First-principles data

## transfer of one chlorine atom from adsorbed Mo(NH)Cl$_4$ to the Mo/N-terminated β-Mo$_2$N(001) surface to leave adsorbed Mo(NH)Cl$_3$
optB88-vdW//rev-vdW-DF2 results
remark: this method puts whole depositions too far uphill; the program warned about an electronic state
reaction energy (each species adsorbed separately): -0.73 eV